Simulation summary

We ran PBE0-D3(BJ) on the gas-phase reaction WCl5(OH2) → WCl5 + H2O and found that its reactant W-O distance to the leaving group is 2.248 Å, its total Mayer-Wiberg bond order to the leaving ligand is 0.29, its relaxed force constant of the dissociating bond is 84 N/m, its q_Bader(leaving ligand) in the reactant is 0.08 e and its electronic bond dissociation energy without fragment relaxation is 110 kJ/mol.
When a surface Si atom (bonded to 4 Ni and Si, and to F and Mo of the adsorbate; 0.1 Å above the adsorbate-free surface's top heavy atom) beside reacted MoF6 (split into F4Mo (on Ni and Si) and 2 × F (on Si)) on clean (010) face of orthorhombic NiSi (Pnma, shortest axis b) (0.89 nm⁻² coverage) is calculated with r²SCAN ΔSCF on r²SCAN+rVV10 geometries (remark: its lab check passed, but had no case like this; the thin slab distorts; the surface is metastable, as it has a lower form; other products may be lower), the binding energy of the Si 2p3/2 photoemission line (zero at the Fermi level, calibrated using one measured line) is 99.95 eV, the Si 2p3/2 relative binding energy (substrate line set to zero) is 0.38 eV, the initial-state Si 2p3/2 chemical shift referenced to the substrate signal is 0.19 eV and the final-state (screening) contribution to the Si 2p3/2 binding energy shift from the substrate line is 0.19 eV.
We ran PBEsol on r²SCAN geometries on an excess Cu atom in non-crystalline Hf2Si2O5N2 (Fermi level in the centre of the gap) (remark: not checked against measurements; a learned potential made the glass) and found that its thermodynamically stable charge state is 1 e.
We ran harmonic transition-state theory on rev-vdW-DF2 on the reaction SiHBr* → SiH* + Br* on Si-terminated hexagonal MoSi2(10-11) (remark: this method missed its lab check on barriers) and found that its base-10 logarithm of the forward reaction rate constant in s⁻¹ at 200 °C is 9.2, its base-10 logarithm of the forward reaction rate constant in s⁻¹ at 300 °C is 9.8 and its base-10 logarithm of the forward reaction rate constant in s⁻¹ at 400 °C is 10.3.
We ran PBE0-D3(BJ)/SMD//B3LYP-D4 on the aqueous cleavage of the Si-O bond of Si(OH)F2-OSiH3 (a cluster model of SiO2) by HF2⁻ (3 further explicit waters, etchant at 1 mol/L, associative path) (remark: this method missed its lab check) and found that its ΔG(isolated reactants → Si–O cleavage TS4) at 25 °C is 14.3 kJ/mol and its relative Gibbs energy of the post-reaction complex (25 °C, separated reactants as zero) is -11.3 kJ/mol.
When an O atom (bonded to 1 In, 1 Ga and 1 Zn; 2.79 Å from the defect) at an O vacancy holding one H (charge +1; as H on metal; the missing O was bonded to 2 Ga and 1 Zn; nearest metals Ga at 1.8 Å, Ga at 2.0 Å, Zn at 2.7 Å, Zn at 2.9 Å and Zn at 3.2 Å) in a-InGaZnO4 cooled at a rate of 3 × 10¹² K/s is calculated with HSE06 on r²SCAN geometries (remark: such values missed their lab check; a learned potential made the glass), the ¹⁷O quadrupole coupling constant (C_Q) is -4.88 MHz.
We ran DFT-r2SCAN on an O atom (neighbours Zn at 2.12 Å (which has 4 O), In at 2.13 Å (5 O), In at 2.16 Å (5 O), Zn at 2.17 Å (5 O); 2.27 Å from the defect) at an O vacancy (charge +2; the missing O was bonded to 1 In and 3 Zn; nearest metals Zn at 2.0 Å, In at 2.3 Å, Zn at 2.4 Å, Zn at 2.5 Å and In at 3.6 Å) in amorphous In-Ga-Zn oxide (In:Ga:Zn = 5:1:6) (remark: such values missed their lab check; a learned potential made the glass) and found that its ¹⁷O quadrupole coupling constant (C_Q) is -2.66 MHz and its EFG asymmetry parameter η is 0.48.
When the reaction Si-O + H2O → Si-OH + H-O of one molecule with one Si-O bond in Si4O5N2 with an amorphous structure (attack at the Si of one SiO3N1 unit, 1.62 Å bond taken as typical, leaving O shared by 2 Si with a bridging angle of 124°) is calculated with PBE0-D3(BJ) on r²SCAN+rVV10 geometries (remark: a learned potential made the glass; the attacked bond doesn't fully break), the computed Γ-point band gap of the product supercell is 6.68 eV.
We ran DFT-r2SCAN on an O atom (bonded to 4 In; 3.73 Å from the defect) at interstitial H (charge -1; as H on metal; nearest metals In at 1.9 Å, In at 2.0 Å, In at 2.9 Å, In at 3.1 Å and In at 3.1 Å) in glassy In2O3 (remark: not checked against measurements; a learned potential made the glass; usually not the lowest form at this charge; without the cell's charged background, about 0.2 eV higher per unit of positive charge; with the core hole its sign may differ) and found that its initial-state O 1s binding energy relative to the average for oxygen in the defect-free film is 0.27 eV and its O 1s binding energy shift in the initial-state approximation, relative to the same atom without the defect is 0.06 eV.
We ran HSE06 at r²SCAN's lattice on a vacant oxygen site next to hydrogen at an interstitial site in O1 Zn1 (charge +1, C3v symmetry, local vibrational mode: the highest of 2, 2-fold degenerate) (remark: the H fills the vacancy) and found that its ω_harm (72-site cell, 1 k-point) is 896 cm^-1.
When a Ga atom (bonded to 4 O; 2.59 Å from the defect) at interstitial H (charge -1; as H on metal; nearest metals Zn at 1.7 Å, Zn at 1.7 Å, Ga at 2.6 Å, Zn at 2.7 Å and Ga at 3.0 Å) in amorphous In-Ga-Zn oxide (In:Ga:Zn = 1:3:6) is calculated with LAK on r²SCAN geometries (remark: such values missed their lab check; a learned potential made the glass; usually not the lowest form at this charge), the ⁷¹Ga NMR quadrupolar coupling parameter C_Q is 19.5 MHz.
When thiophene adsorbed on amorphous Al2O3 with 7.2 OH per 100 Å² of surface (1.11 nm² supercell) is calculated with r²SCAN+rVV10 (remark: not checked against measurements; includes a surface proton's move; one patch of a glass that a learned potential made; the slab has a lower form), the molecular adsorption energy, E(surface + molecule) − E(surface) − E(molecule) is -0.73 eV.